formula & space group & theory & result \\
\hline
monoclinic AuPTe2Y4 & P2/m & r²SCAN+rVV10 & interband part of Im ε(ω) at a photon energy of 3 eV 8.9; interband part of Im ε(ω) at a photon energy of 5 eV 8.9 \\
tetragonal In2Pd5Sn & I4/mmm & r²SCAN & interband part of Im ε(ω) at a photon energy of 0.5 eV 75; interband part of Im ε(ω) at a photon energy of 0.75 eV 32; interband part of Im ε(ω) at a photon energy of 1 eV 15; interband part of Im ε(ω) at a photon energy of 1.25 eV 10; interband part of Im ε(ω) at a photon energy of 1.5 eV 8.7; interband part of Im ε(ω) at a photon energy of 2 eV 7.7 \\
Ti4CuGa5 & P4/m & r²SCAN & interband part of Im ε(ω) at a photon energy of 3 eV 14; interband part of Im ε(ω) at a photon energy of 5 eV 17 \\
Y2Ni3Si2 & C2/m & r²SCAN & interband part of Im ε(ω) at a photon energy of 3 eV 11; interband part of Im ε(ω) at a photon energy of 5 eV 7.0 \\
Ti5NbC6 & C2/m & r²SCAN & interband part of Im ε(ω) at a photon energy of 3 eV 25; interband part of Im ε(ω) at a photon energy of 5 eV 11 \\
orthorhombic ordered Ta0.5Nb0.5PdB & Amm2 & r²SCAN & interband part of Im ε(ω) at a photon energy of 3 eV 20; interband part of Im ε(ω) at a photon energy of 5 eV 9.8 \\
tetragonal Ca4ScSe5 & I4/mmm & r²SCAN+rVV10 & interband part of Im ε(ω) at a photon energy of 0.5 eV 0.04; interband part of Im ε(ω) at a photon energy of 0.75 eV 10; interband part of Im ε(ω) at a photon energy of 1 eV 4.6; interband part of Im ε(ω) at a photon energy of 1.25 eV 2.0; interband part of Im ε(ω) at a photon energy of 1.5 eV 0.79; interband part of Im ε(ω) at a photon energy of 2 eV 0.42 \\
orthorhombic GaMg6Pt5 & Immm & r²SCAN & interband part of Im ε(ω) at a photon energy of 0.5 eV 90; interband part of Im ε(ω) at a photon energy of 0.75 eV 51; interband part of Im ε(ω) at a photon energy of 1 eV 34; interband part of Im ε(ω) at a photon energy of 1.25 eV 23; interband part of Im ε(ω) at a photon energy of 1.5 eV 18; interband part of Im ε(ω) at a photon energy of 2 eV 14 \\
monoclinic Ga5Rh2 & C2/c & r²SCAN & interband part of Im ε(ω) at a photon energy of 0.5 eV 22; interband part of Im ε(ω) at a photon energy of 0.75 eV 26; interband part of Im ε(ω) at a photon energy of 1 eV 24; interband part of Im ε(ω) at a photon energy of 1.25 eV 31; interband part of Im ε(ω) at a photon energy of 1.5 eV 34; interband part of Im ε(ω) at a photon energy of 2 eV 25 \\
tetragonal AlCuPt6 & P4/mmm & r²SCAN & interband part of Im ε(ω) at a photon energy of 3 eV 14; interband part of Im ε(ω) at a photon energy of 5 eV 5.0 \\
orthorhombic BiIn2Mg4 & Cmcm & r²SCAN & interband part of Im ε(ω) at a photon energy of 3 eV 13; interband part of Im ε(ω) at a photon energy of 5 eV 2.3 \\
tetragonal AgBa5Mg4 & P4/mmm & r²SCAN & interband part of Im ε(ω) at a photon energy of 3 eV 7.6; interband part of Im ε(ω) at a photon energy of 5 eV 2.7 \\
tetragonal InNSc2Zr & P4/mmm & r²SCAN & interband part of Im ε(ω) at a photon energy of 0.5 eV 5.5; interband part of Im ε(ω) at a photon energy of 0.75 eV 3.1; interband part of Im ε(ω) at a photon energy of 1 eV 12; interband part of Im ε(ω) at a photon energy of 1.25 eV 13; interband part of Im ε(ω) at a photon energy of 1.5 eV 11; interband part of Im ε(ω) at a photon energy of 2 eV 27 \\
orthorhombic Ag3AuPd2 & Cmmm & r²SCAN & interband part of Im ε(ω) at a photon energy of 0.5 eV 61; interband part of Im ε(ω) at a photon energy of 0.75 eV 19; interband part of Im ε(ω) at a photon energy of 1 eV 12; interband part of Im ε(ω) at a photon energy of 1.25 eV 15; interband part of Im ε(ω) at a photon energy of 1.5 eV 15; interband part of Im ε(ω) at a photon energy of 2 eV 14 \\
monoclinic AsLa4STe2 & P2/m & r²SCAN+rVV10 & interband part of Im ε(ω) at a photon energy of 0.5 eV 49; interband part of Im ε(ω) at a photon energy of 0.75 eV 21; interband part of Im ε(ω) at a photon energy of 1 eV 17; interband part of Im ε(ω) at a photon energy of 1.25 eV 6.7; interband part of Im ε(ω) at a photon energy of 1.5 eV 3.4; interband part of Im ε(ω) at a photon energy of 2 eV 2.0 \\
Pt2CuGe & Cmcm & r²SCAN & interband part of Im ε(ω) at a photon energy of 3 eV 13; interband part of Im ε(ω) at a photon energy of 5 eV 6.5 \\
orthorhombic PdRh5Y6 & Cmmm & r²SCAN & interband part of Im ε(ω) at a photon energy of 3 eV 9.7; interband part of Im ε(ω) at a photon energy of 5 eV 8.9 \\
orthorhombic As2Ca & Cmcm & r²SCAN & interband part of Im ε(ω) at a photon energy of 0.5 eV 27; interband part of Im ε(ω) at a photon energy of 0.75 eV 24; interband part of Im ε(ω) at a photon energy of 1 eV 18; interband part of Im ε(ω) at a photon energy of 1.25 eV 13; interband part of Im ε(ω) at a photon energy of 1.5 eV 13; interband part of Im ε(ω) at a photon energy of 2 eV 7.2 \\
monoclinic Te3Zr & P21/m & r²SCAN+rVV10 & interband part of Im ε(ω) at a photon energy of 3 eV 11; interband part of Im ε(ω) at a photon energy of 5 eV 8.3 \\
tetragonal Bi2CsPbTl & I-4m2 & r²SCAN+rVV10 & interband part of Im ε(ω) at a photon energy of 0.5 eV 30; interband part of Im ε(ω) at a photon energy of 0.75 eV 24; interband part of Im ε(ω) at a photon energy of 1 eV 16; interband part of Im ε(ω) at a photon energy of 1.25 eV 11; interband part of Im ε(ω) at a photon energy of 1.5 eV 16; interband part of Im ε(ω) at a photon energy of 2 eV 17 \\
orthorhombic AgAl4 & Immm & r²SCAN & interband part of Im ε(ω) at a photon energy of 3 eV 12; interband part of Im ε(ω) at a photon energy of 5 eV 2.1 \\
orthorhombic PdSiSm & Pnma & r²SCAN & interband part of Im ε(ω) at a photon energy of 0.5 eV 37; interband part of Im ε(ω) at a photon energy of 0.75 eV 21; interband part of Im ε(ω) at a photon energy of 1 eV 16; interband part of Im ε(ω) at a photon energy of 1.25 eV 20; interband part of Im ε(ω) at a photon energy of 1.5 eV 20; interband part of Im ε(ω) at a photon energy of 2 eV 13 \\
tetragonal Ga3La2MgZn4 & P-4m2 & r²SCAN & interband part of Im ε(ω) at a photon energy of 0.5 eV 50; interband part of Im ε(ω) at a photon energy of 0.75 eV 34; interband part of Im ε(ω) at a photon energy of 1 eV 24; interband part of Im ε(ω) at a photon energy of 1.25 eV 24; interband part of Im ε(ω) at a photon energy of 1.5 eV 23; interband part of Im ε(ω) at a photon energy of 2 eV 23 \\
tetragonal Ge2MgTh & I4/mmm & r²SCAN & interband part of Im ε(ω) at a photon energy of 3 eV 20; interband part of Im ε(ω) at a photon energy of 5 eV 9.2 \\